Calculated properties

DFT (r2SCAN) gives the (010) surface of Ba7In2Se6F8 (C2/m) (ending in Ba7In2Se6F8 over Ba7In2Se6F8) a perpendicular relaxation of the outermost indium atoms away from the slab's central plane of -0.48 Å.

DFT (r2SCAN) predicts that the (0001) Li3HoSb2 surface (P-3m1) (outermost layer a half layer of Li, subsurface Li and Sb) has a perpendicular relaxation of the outermost lithium atoms away from the slab's central plane of -0.48 Å.

r2SCAN+rVV10 predicts that the (001) Fe(SO4)2 surface (C2/m) (outermost layer O, subsurface S) (remark: The electron affinity lies outside the usual range, so it may be wrong) has a perpendicular relaxation of the outermost oxygen atoms away from the slab's central plane of -0.04 Å.

DFT (r2SCAN) gives the (101) TaIr surface (Pmma) (outermost layer Ir, subsurface Ta) a perpendicular relaxation of the outermost iridium atoms away from the slab's central plane of -0.18 Å.

DFT (r2SCAN) gives the (103) BaNi2Al5 surface (Immm) (outermost layer Ni, subsurface BaAl5) a perpendicular relaxation of the outermost nickel atoms away from the slab's central plane of -0.41 Å.

DFT (r2SCAN) gives the (100) UPS surface (P4/nmm) (outermost layer a half layer of UPS, subsurface UPS) a perpendicular relaxation of the outermost phosphorus atoms away from the slab's central plane of -0.30 Å, a perpendicular relaxation of the outermost uranium atoms away from the slab's central plane of -0.15 Å and a perpendicular relaxation of the outermost sulfur atoms away from the slab's central plane of 0.03 Å.

r2SCAN+rVV10 predicts that the (100) C2H2F3KO4S surface (P21/c) (outermost layer F, subsurface F and H) has a perpendicular relaxation of the outermost fluorine atoms away from the slab's central plane of -0.45 Å.

DFT (r2SCAN) predicts that the (102) Gd2S3-type yttrium sesquioxide surface (outermost layer Y, subsurface O, O, Y and 2 O) has a perpendicular relaxation of the outermost yttrium atoms away from the slab's central plane of -0.33 Å.

DFT (r2SCAN) predicts that the (100) MnNi6Ge surface (P4/mmm) (outermost layer a half layer of NiGe, subsurface 2 Ni) has a perpendicular relaxation of the outermost nickel atoms away from the slab's central plane of -0.11 Å and a perpendicular relaxation of the outermost germanium atoms away from the slab's central plane of -0.13 Å.

r2SCAN+rVV10 predicts that the (110) FeC6H2O4N2·2H2O surface (P-1) (outermost layer O, subsurface 2 H) has a perpendicular relaxation of the outermost oxygen atoms away from the slab's central plane of 0.32 Å.

DFT (r2SCAN) predicts that the (100) surface plane of barite (barium sulphate) (outermost layer BaO, subsurface 3 O) has a perpendicular relaxation of the outermost oxygen atoms away from the slab's central plane of -0.24 Å and a perpendicular relaxation of the outermost barium atoms away from the slab's central plane of -0.29 Å.

DFT (r2SCAN) gives the (001) ordered ScSe0.2S0.8 surface (Immm) (outermost layer a half layer of ScSe, subsurface S) a perpendicular relaxation of the outermost scandium atoms away from the slab's central plane of -0.40 Å and a perpendicular relaxation of the outermost selenium atoms away from the slab's central plane of 0.19 Å.

r2SCAN+rVV10 gives the (100) surface of Y5Sb4S (I4/m) (ending in half a plane of YS over YSb) a perpendicular relaxation of the outermost yttrium atoms away from the slab's central plane of -0.26 Å and a perpendicular relaxation of the outermost sulfur atoms away from the slab's central plane of -0.17 Å.

DFT (r2SCAN) predicts that the (100) surface plane of Pr2SiO4(CN2) (P-1) (outermost layer N, subsurface Pr) has a perpendicular relaxation of the outermost nitrogen atoms away from the slab's central plane of -0.01 Å.

r2SCAN+rVV10 predicts that the (0001) surface of K3P (P63/mmc) (ending in K over KP) has a perpendicular relaxation of the outermost potassium atoms away from the slab's central plane of 0.03 Å.

DFT (r2SCAN) gives the (100) surface of Ti2NbBi (P4/mmm) (ending in half a plane of Ti over NbBi) a perpendicular relaxation of the outermost titanium atoms away from the slab's central plane of -0.31 Å.